First-principles data

| compound | symmetry | system | functional | result | experimental value |
|---|---|---|---|---|---|
| rhombohedral Hf₂GeSn | R3m, #160 | - | WC | density of states within about 0.2 eV of the Fermi energy 0.494 states/eV per atom; ⟨v_F⟩ 4.334 10⁵ m/s | - |
| orthorhombic HfTiGe₂Si₂ | F222, #22 | -1.2% biaxial strain in the (001) plane | GGA-PBE | density of states within about 0.2 eV of the Fermi energy 0.357 states/eV per atom; strain energy per atom 3.957 meV atom⁻¹; avg. in-plane stress (+ = tension) -3.307 GPa | - |
| orthorhombic CoFe | Cmmm, #65 | - | revPBE | density of states within about 0.2 eV of the Fermi energy 0.795 states/eV per atom; spin polarisation near the Fermi level -61.42 %; maximum local spin moment 2.667 μ_B | Fe0.5Co0.5 (B2, Pm-3m): ordered moment 3 μB (for Fe, ordered alloy, approximate value, polarised neutron diffraction) |
| rhombohedral Mn₃Te₄ | R-3m, #166 | - | r2SCAN+rVV10 | density of states within about 0.2 eV of the Fermi energy 0.488 states/eV per atom; spin polarisation near the Fermi level 46.60 %; maximum local spin moment 3.601 μ_B | - |
| rhombohedral ScGaGeO | R-3m, #166 | - | LAK | density of states within about 0.2 eV of the Fermi energy 0.114 states/eV per atom | - |
| rhombohedral Hg₄As | R-3m, #166 | - | GGA-PBE | density of states within about 0.2 eV of the Fermi energy 0.503 states/eV per atom | - |
| tetragonal IrAl₂ | P4/mmm, #123 | +1.5% uniaxial strain along [110], other dimensions held | LDA | density of states within about 0.2 eV of the Fermi energy 0.319 states/eV per atom; ⟨v_F⟩ 8.504 10⁵ m/s | - |
| HfTi2MoN4 | P3m1 | at 4.5 GPa | GGA-PBE | density of states within about 0.2 eV of the Fermi energy 0.576 states/eV per atom | - |
| trigonal TaW₂MoN₄ | P3m1, #156 | +2.4% biaxial strain in the (0001) plane | PW91 | density of states within about 0.2 eV of the Fermi energy 0.719 states/eV per atom | - |
| trigonal Ge₂Ga₂Se₅ | P-3m1, #164 | - | LDA | density of states within about 0.2 eV of the Fermi energy 0.214 states/eV per atom; elastic stiffness coefficient c11 81.57 GPa; elastic stiffness coefficient c12 65.41 GPa; elastic stiffness coefficient c13 26.61 GPa; elastic stiffness coefficient c33 54.63 GPa; elastic stiffness coefficient c44 3.95 GPa | - |
| orthorhombic Hf₄ZrCN₄ | Imm2, #44 | - | GGA-PBEsol | density of states within about 0.2 eV of the Fermi energy 0.281 states/eV per atom | - |
| hexagonal Cr₄GaAlC₂ | P-6m2, #187 | +0.5% biaxial strain in the (0001) plane | GGA-PBEsol | density of states within about 0.2 eV of the Fermi energy 0.844 states/eV per atom | - |